DFT results

Calculations on Hg2SiSe3S [P1] with PBEsol+D3(BJ) (remark: doubtful: it includes the strain energy of another functional's geometry) yield a ΔH_mix relative to Hg₂SiS₄ (I-4) and Hg₂SiSe₄ (I-4) of 2.138 meV/atom.